formula; symmetry; functional; result; measured
La2GeI2; P-3m1; a calculation of effective masses (r²SCAN on HSE06+D3's structure, without spin-orbit coupling); "average hole effective mass 1.02 m0; DOS effective mass of electrons m_de 1.05 m0; lightest principal electron mass 0.28 m0; effective electron mass m_n* in the direction of largest mass 0.85 m0; CB to CB+1 separation ΔE at the CBM k-point 1.95 eV; hole density-of-states effective mass 5.37 m0"; -
Ca2S6SnSr3; P1; r²SCAN; "density 3.50 g/cm3; decomposition energy ΔE_d (compound minus competing phases) 34 meV per atom; E_coh 4.65 eV/atom"; -
AlBaI7Mg; P1; r²SCAN+rVV10; net spin moment 0.00 μB per atom; -
BrCsF; I4/mmm; r²SCAN+rVV10; "density 4.31 g/cm3; E_coh 3.05 eV/atom"; -
α-aluminum orthoarsenate; -; r²SCAN; "optical permittivity ε_opt 2.57; lowest Γ-point optical vibrational wavenumber 49 cm-1; highest Γ-point phonon frequency including LO–TO splitting 1042 cm-1"; -
chromous bromide; C2/m; r²SCAN+rVV10; "density 4.44 g/cm3; decomposition energy ΔE_d (compound minus competing phases) -30 meV per atom; E_coh 3.22 eV/atom"; density 4.236 g/cm³ (monoclinic, 298 K), cohesive energy 3.18 eV per atom (heats of formation)
ClFIRb; Cm; HSE; calculated minimum direct energy gap 3.73 eV; -
ordered LiSn0.5Ge0.5F3; R3m; r²SCAN; formation enthalpy -2.64 eV/atom; -